## amorphous In-Ga-Zn oxide (In:Ga:Zn = 1:2:1), defect-free
LAK on r2SCAN geometries results
remark: such values missed their lab check; a learned potential made the glass
mean size of the quadrupole coupling C_Q of ⁶⁷Zn (highest of 8 quenched samples): 27.0 MHz
scatter (1σ) of the mean size of the quadrupole coupling C_Q of ⁶⁷Zn (over 8 quenched samples): 2.7 MHz
mean size of the quadrupole coupling C_Q of ⁷¹Ga (mean over 8 quenched samples): 16.4 MHz
mean size of the quadrupole coupling C_Q of ⁷¹Ga (lowest of 8 quenched samples): 14.4 MHz
mean size of the quadrupole coupling C_Q of ⁷¹Ga (highest of 8 quenched samples): 17.7 MHz
scatter (1σ) of the mean size of the quadrupole coupling C_Q of ⁷¹Ga (over 8 quenched samples): 1.2 MHz

## hydroxylated monoclinic HfO2(-111) surface (2.3 terminal OH/nm², 2.3 bridging OH/nm²), C atom (bonded to N and 3 C) of intact adsorbed tBuNH2, coverage 0.76 per nm²
r2SCAN ΔSCF on r2SCAN+rVV10 geometries results
remark: its lab check passed, but had no case like this
core-level C 1s binding energy (from the vacuum level of the adsorbate-free surface, calibrated to one measured line): 291.27 eV

## amorphous In-Ga-O with In:Ga = 1:2, O atom (bonded to 2 In and 1 Ga; to 2 In and 2 Ga without the defect; 3.32 Å from the defect) at an O vacancy (charge +2; the missing O was bonded to 1 In and 2 Ga; nearest metals Ga at 2.1 Å, Ga at 2.2 Å, In at 2.9 Å, In at 3.3 Å and Ga at 3.4 Å)
r2SCAN meta-GGA results
remark: not checked against measurements; a learned potential made the glass; without the cell's charged background, about 0.2 eV higher per unit of positive charge; with the core hole its sign may differ
initial-state O 1s binding-energy shift (relative to its element's mean in the defect-free film): -0.04 eV
initial-state O 1s binding-energy shift (relative to the same atom without the defect): -0.17 eV

## trimolybdenum silicide (space group Pm-3n, #223), Ni diffusing by the vacancy mechanism, on Mo's site, paired with a vacancy of Mo
optB86b-vdW on r2SCAN geometries results
remark: not checked against measurements; an upper bound; activation energies built on it missed their lab check
migration barrier (in all three dimensions): 1.96 eV
top of the highest hop in which the guest moves (above the lowest guest-vacancy pair): 0.94 eV

## substitutional tin on the silicon site in the vicinity of the polar-face 4H-SiC/SiO2 interface, 1.2 Å into the amorphous SiO2 from interface 2, the C face, (000-1), of 4H-SiC against SiO2, at a site bonded to 1 C + 3 O
HISS results
remark: one site in one model; includes a wider rearrangement of the stack; its depth differs with its charge; the same calculation in HSE06 missed its lab check
effective correlation energy U (charge -1): 0.48 eV

## hexagonal germanium dioxide, S replacing O, net spin 1 μB at charge +1 and 0 μB at charge 0
r2SCAN meta-GGA results
remark: the same atoms are lower as another defect; such energies were too low in their lab check
vertical emission energy if radiative (electron capture at charge +1): 2.50 eV
vertical photoionization energy (electron release from charge 0): 4.19 eV
vertical photoionization energy (hole release from charge +1): 1.71 eV

## copper dialuminide (space group I4/mcm, #140), Si randomly substituted for Al, 11.9 per 100 lattice sites, or 18% of the Al sites
r2SCAN on PBEsol geometries results
density of states at the Fermi level: 0.27 states/(eV atom)

## OH-modified Si(111) with one Si–OH bond at every surface Si atom, band of the Si-O stretch of OH bonded to Si (one mode per cell), 1.2 nm² cell
r2SCAN+rVV10 results
remark: not checked against measurements; an idealized termination
infrared intensity (per cell, field normal to the surface): 350 km/mol

## TS of the ligand exchange SnCl4(g) + Ga(CH3)3(g) → Sn(CH3)Cl3(g) + Ga(CH3)2Cl(g), singlet path
ωB97X-D3(BJ) results
Sn-Cl distance (breaking bond): 2.35 Å
Sn-Cl Mayer bond order (breaking bond): 0.82
Ga-C distance (breaking bond): 2.05 Å
Ga-C Mayer bond order (breaking bond): 0.73
Sn-C distance (forming bond): 2.70 Å
Sn-C Mayer bond order (forming bond): 0.37

## tantalum (space group P42/mnm, #136), B–vacancy complex, the lowest of the inequivalent Ta sites, vacancies in equilibrium, under 1 bar each of B2H6 and H2, if no compound forms
r2SCAN meta-GGA results
remark: not checked against measurements; beyond the dilute limit, so only a formal value
log10 of the solubility in B atoms per host atom (400 °C): -0.7
log10 of the solubility in B atoms per host atom (800 °C): 1.9

## O-vacancy defect near the interface of an amorphous La2O3 film on amorphous SiO2, 1.5 Å into the amorphous La2O3 from interface 2, total charge +1, reaction: H in the O vacancy → the vacancy + H on a nearby anion
HISS results
remark: one path at one site in one model; a lower spin state wasn't relaxed; not checked against measurements
forward barrier: 2.77 eV
reverse barrier: 0.73 eV
reaction energy (final less initial state): 2.04 eV

## amorphous SiO2 with an OH coverage of 4.1 nm⁻², etch step (*O)3SiF + HF(g) + NH3(g) → (*O)2SiF2 + *OH + NH3(g) (HF breaking the Si-O back bond, with NH3 as the proton's relay), at a site where one Si atom starts bonded to F at 1.59, O at 1.60, O at 1.63, O at 1.63 Å, 1.45 nm² cell
ωB97M-V//r2SCAN+rVV10 results
remark: not checked against measurements; a better way to the gas may need less; one patch of a glass that a learned potential made; one site of one small amorphous model; the reference surface relaxed to a lower form; the surface is metastable, as it has a lower form
desorption energy of the gaseous product: 0.69 eV

## monoclinic zirconia, Y replacing Zr, charge +1, spin 1, about C1 symmetry, nucleus: O with 3 Zr at 2.07 to 2.14 Å, 5.01 Å from the atom with the most spin
r2SCAN on HSE06 geometries results
remark: a lower, rearranged state exists; in a test radical the isotropic part was over 25% off the all-electron value
isotropic ¹⁷O hyperfine coupling a: -3.65 MHz
axial ¹⁷O hyperfine coupling b (A∥ = a + 2b): -3.27 MHz

## Mo(110) (clean surface), surface Mo atom (bonded to H and 10 Mo, and to Si of the adsorbate; 0.1 Å above the adsorbate-free surface's top heavy atom; one of 2 alike) beside reacted SiH3(NEt2) (split into C4H11NSi (on Mo) and 2 × H (on Mo)), coverage 0.89 per nm²
RPBE ΔSCF on r2SCAN+rVV10 geometries results
remark: its lab check passed, but had no case like this; other products may be lower
core-level Mo 3d5/2 binding energy (from the Fermi level, calibrated to one measured line): 227.66 eV
core-level Mo 3d5/2 binding-energy shift (relative to the substrate's own line): -0.24 eV

## zinc telluride (space group F-43m, #216), in tension along [100], other stresses relaxed
r2SCAN meta-GGA results
remark: past the first instability in r2SCAN
distance between the Zn-Te neighbours that the load stretches most (at 45% tensile strain): 2.973 Å
distance between the Zn-Te neighbours that the load stretches most (at 47.5% tensile strain): 2.986 Å

## Cu_Ti in a-TiN, mean over sites
RPBE on r2SCAN geometries results
remark: not checked against measurements; a learned potential made the glass; only 2 sites gave a value; sites were chosen for an easy hop of the host's atom
binding energy to a neighbouring Ti vacancy (positive if they attract): 0.01 eV